Task: estimate the RPBE on r²SCAN+rVV10 geometries result for one Na atom on free-standing monolayer 1T-PtS2 with two S vacancies, one in each face and as close as they can be (remark: not checked against measurements; the empty opening is metastable).
Answer: cross-layer diffusion barrier starting at the landing site 2.52 eV

Task: estimate the HSE06+rVV10 on r²SCAN+rVV10 geometries result for Hf/1H-WS₂ free-standing monolayer with one S2 double vacancy, both S atoms of a column removed (one Hf atom) (remark: not checked against measurements).
Answer: cross-layer diffusion barrier starting at the landing site 5.29 eV

Task: estimate the HSE06+rVV10 on r²SCAN+rVV10 geometries result for one Mo atom on free-standing monolayer 1H-MoTe2 with one Mo vacancy (remark: not checked against measurements; a trap on the path costs more to leave; leaving the opening costs more).
Answer: cross-layer diffusion barrier starting at the landing site 0.13 eV

Q: What does rev-vdW-DF2 on r²SCAN+rVV10 geometries give for one Sc atom on free-standing graphene with a divacancy (remark: not checked against measurements; leaving the opening costs more)?
A: The cross-layer diffusion barrier starting at the landing site is 1.08 eV.

Task: estimate the HSE06+rVV10 on r²SCAN+rVV10 geometries result for lone titanium atom on a free-standing one-layer 1T-PtS₂ membrane with two S vacancies, one in each face and as near each other as possible (remark: not checked against measurements; may not be converged; the empty opening is metastable; a trap on the path costs more to leave).
Answer: cross-layer diffusion barrier starting at the landing site 0.39 eV

Q: What does HSE06+rVV10 on r²SCAN+rVV10 geometries give for one Bi atom on free-standing pristine monolayer h-BN (remark: not checked against measurements; assumes that the spin changes freely)?
A: The cross-layer diffusion barrier starting at the landing site is 11.28 eV.

Task: estimate the rev-vdW-DF2 on r²SCAN+rVV10 geometries result for one Mo atom on defect-free freestanding single-layer 1T-SnS₂ (remark: not checked against measurements; a trap on the path costs more to leave; assumes that the spin changes freely).
Answer: cross-layer diffusion barrier starting at the landing site 0.98 eV

Task: estimate the RPBE on r²SCAN+rVV10 geometries result for one Pd atom on suspended single-layer 1H-MoSe₂ containing one Mo vacancy (remark: not checked against measurements; leaving the opening costs more).
Answer: cross-layer diffusion barrier starting at the landing site 0.06 eV